First-principles data

When LaYAu (space group P4/nmm) is calculated with r2SCAN, the G is 16.7 GPa, the Young's modulus of elasticity is 45.7 GPa, the Poisson's ratio σ is 0.37, the density ρ is 7.90 g/cm^3, the bulk modulus (K) is 55.1 GPa and the Ranganathan–Ostoja-Starzewski anisotropy index is 1.4.
We ran r2SCAN on Zn₃FeCr₈S₁₆ (space group R3m, #160) and found that its G is 45.2 GPa, its Young's modulus of elasticity is 117 GPa, its Poisson's ratio σ is 0.29, its density ρ is 3.94 g/cm^3, its bulk modulus (K) is 94.4 GPa and its Ranganathan–Ostoja-Starzewski anisotropy index is 0.17.
We ran r2SCAN on Ca₅RhAg₄ (space group P4/mmm, #123) and found that its G is 19.6 GPa, its Young's modulus of elasticity is 51.3 GPa, its Poisson's ratio σ is 0.31, its density ρ is 5.13 g/cm^3, its bulk modulus (K) is 45.2 GPa and its Ranganathan–Ostoja-Starzewski anisotropy index is 0.26.
When CrAsSe₄ (space group C2/m, #12) is calculated with r2SCAN+rVV10, the G is 15.9 GPa, the Young's modulus of elasticity is 41.6 GPa, the Poisson's ratio σ is 0.31, the density ρ is 5.60 g/cm^3, the bulk modulus (K) is 23.9 GPa and the Ranganathan–Ostoja-Starzewski anisotropy index is 6.3.
When Na₄Sn₃S₈ (space group C2/c, #15) is calculated with r2SCAN, the G is 13.0 GPa, the Young's modulus of elasticity is 34.2 GPa, the Poisson's ratio σ is 0.32, the density ρ is 3.19 g/cm^3, the bulk modulus (K) is 29.8 GPa and the Ranganathan–Ostoja-Starzewski anisotropy index is 1.5. Experimentally, Na4Sn3S8 (C2/c) has a density of 3.23 g/cm³ (monoclinic).
When La₃Ru₄P₄ (space group Immm, #71) is calculated with r2SCAN, the G is 57.2 GPa, the Young's modulus of elasticity is 151 GPa, the Poisson's ratio σ is 0.32, the density ρ is 7.67 g/cm^3, the bulk modulus (K) is 138 GPa and the Ranganathan–Ostoja-Starzewski anisotropy index is 0.23.
We ran r2SCAN on RhAs₂O₆ (space group C2/m, #12) and found that its G is 86.3 GPa, its Young's modulus of elasticity is 223 GPa, its Poisson's ratio σ is 0.29, its density ρ is 6.25 g/cm^3, its bulk modulus (K) is 160 GPa and its Ranganathan–Ostoja-Starzewski anisotropy index is 0.91.
When MnCrNbO₆ (space group P4₂nm, #102) is calculated with r2SCAN+U, the G is 115 GPa, the Young's modulus of elasticity is 295 GPa, the Poisson's ratio σ is 0.29, the density ρ is 5.29 g/cm^3, the bulk modulus (K) is 230 GPa and the Ranganathan–Ostoja-Starzewski anisotropy index is 1.7.
We ran r2SCAN+rVV10 on C₅H₆N₃Br (space group P-1, #2) and found that its G is 4.3 GPa, its Young's modulus of elasticity is 11.4 GPa, its Poisson's ratio σ is 0.32, its density ρ is 1.94 g/cm^3, its bulk modulus (K) is 9.8 GPa and its Ranganathan–Ostoja-Starzewski anisotropy index is 8.2.
We ran r2SCAN+U on FePdF6 (space group R-3) and found that its G is 29.5 GPa, its Young's modulus of elasticity is 69.0 GPa, its Poisson's ratio σ is 0.17, its density ρ is 4.55 g/cm^3, its bulk modulus (K) is 30.6 GPa and its Ranganathan–Ostoja-Starzewski anisotropy index is 3.4.
When C₉H₁₂BIO₅ (space group P-1, #2) is calculated with r2SCAN+rVV10, the G is 6.5 GPa, the Young's modulus of elasticity is 17.1 GPa, the Poisson's ratio σ is 0.31, the density ρ is 2.04 g/cm^3, the bulk modulus (K) is 13.7 GPa and the Ranganathan–Ostoja-Starzewski anisotropy index is 4.6.
We ran r2SCAN on La₂Zn₄Al₃Sn (space group P-4m2, #115) and found that its G is 39.1 GPa, its Young's modulus of elasticity is 99.7 GPa, its Poisson's ratio σ is 0.27, its density ρ is 5.93 g/cm^3, its bulk modulus (K) is 73.6 GPa and its Ranganathan–Ostoja-Starzewski anisotropy index is 0.18.
We ran r2SCAN on InS (space group Pnnm) and found that its G is 19.5 GPa, its Young's modulus of elasticity is 47.2 GPa, its Poisson's ratio σ is 0.21, its density ρ is 4.91 g/cm^3, its bulk modulus (K) is 19.8 GPa and its Ranganathan–Ostoja-Starzewski anisotropy index is 3.7. Experiment gives it a density of 5.18 g/cm³.
When Y₅BiSe₄ (space group C2/m, #12) is calculated with r2SCAN+rVV10, the G is 38.6 GPa, the Young's modulus of elasticity is 99.6 GPa, the Poisson's ratio σ is 0.29, the density ρ is 6.42 g/cm^3, the bulk modulus (K) is 79.2 GPa and the Ranganathan–Ostoja-Starzewski anisotropy index is 2.8.
When TiSbS4 (space group C2/m) is calculated with r2SCAN+rVV10, the G is 24.4 GPa, the Young's modulus of elasticity is 60.1 GPa, the Poisson's ratio σ is 0.23, the density ρ is 3.80 g/cm^3, the bulk modulus (K) is 26.9 GPa and the Ranganathan–Ostoja-Starzewski anisotropy index is 5.0.
We ran r2SCAN+rVV10 on C₂₀H₂₈Cd₃N₂O₂₀ (space group P-1, #2) and found that its G is 14.6 GPa, its Young's modulus of elasticity is 38.1 GPa, its Poisson's ratio σ is 0.30, its density ρ is 2.38 g/cm^3, its bulk modulus (K) is 19.9 GPa and its Ranganathan–Ostoja-Starzewski anisotropy index is 4.2.
We ran r2SCAN on MgAgZn₂ (space group Pmmn, #59) and found that its G is 31.8 GPa, its Young's modulus of elasticity is 84.1 GPa, its Poisson's ratio σ is 0.32, its density ρ is 6.82 g/cm^3, its bulk modulus (K) is 76.7 GPa and its Ranganathan–Ostoja-Starzewski anisotropy index is 0.88.
When Ba4AlSi3 (space group Pmm2) is calculated with r2SCAN, the G is 19.8 GPa, the Young's modulus of elasticity is 49.1 GPa, the Poisson's ratio σ is 0.24, the density ρ is 4.13 g/cm^3, the bulk modulus (K) is 30.8 GPa and the Ranganathan–Ostoja-Starzewski anisotropy index is 1.1.
When Cu3VTe3Se (space group R3m) is calculated with r2SCAN, the G is 21.7 GPa, the Young's modulus of elasticity is 54.1 GPa, the Poisson's ratio σ is 0.25, the density ρ is 5.90 g/cm^3, the bulk modulus (K) is 35.4 GPa and the Ranganathan–Ostoja-Starzewski anisotropy index is 0.04.
When CrTaS₄ (space group P2/m, #10) is calculated with r2SCAN+rVV10, the G is 22.4 GPa, the Young's modulus of elasticity is 56.2 GPa, the Poisson's ratio σ is 0.25, the density ρ is 5.03 g/cm^3, the bulk modulus (K) is 31.1 GPa and the Ranganathan–Ostoja-Starzewski anisotropy index is 9.3.
We ran r2SCAN on Zr₅Co₄Zn (space group P4/mmm, #123) and found that its G is 62.7 GPa, its Young's modulus of elasticity is 162 GPa, its Poisson's ratio σ is 0.29, its density ρ is 7.43 g/cm^3, its bulk modulus (K) is 128 GPa and its Ranganathan–Ostoja-Starzewski anisotropy index is 0.05.
When Pt₆Cu₅Si (space group Cmmm, #65) is calculated with r2SCAN, the G is 65.0 GPa, the Young's modulus of elasticity is 177 GPa, the Poisson's ratio σ is 0.36, the density ρ is 15.6 g/cm^3, the bulk modulus (K) is 217 GPa and the Ranganathan–Ostoja-Starzewski anisotropy index is 1.8.
When Mo₃PtCuN (space group P2₁3, #198) is calculated with r2SCAN, the G is 138 GPa, the Young's modulus of elasticity is 358 GPa, the Poisson's ratio σ is 0.30, the density ρ is 12.1 g/cm^3, the bulk modulus (K) is 293 GPa and the Ranganathan–Ostoja-Starzewski anisotropy index is 0.01.
We ran r2SCAN on YIr2PdB (space group P4/mmm) and found that its G is 79.7 GPa, its Young's modulus of elasticity is 212 GPa, its Poisson's ratio σ is 0.33, its density ρ is 13 g/cm^3, its bulk modulus (K) is 205 GPa and its Ranganathan–Ostoja-Starzewski anisotropy index is 1.1.